First-principles data

PdCu$_{5}$Sn$_{6}$ [P-3m1] was studied in AM05, where its volume equals 18.4 Å³ per atom.
GeSi3O8 [P2/m] (-2.4% uniaxial strain along [100]) was studied in GLLB-SC, where its electron effective mass equals 0.53 electron masses.
Within DFT (PBE), Bi$_{2}$RuFeO$_{6}$ [R3] (+0.8% biaxial strain in the (0001) plane) is found to have a magnetic moment of 0.38 μB per atom.
Within DFT (PBE), NaSb [F-43m] is found to have a formation energy of 0.60 eV per atom. As measured, NaSb (monoclinic, P21/c) has a formation enthalpy of -15.8 kcal/mol (298 K).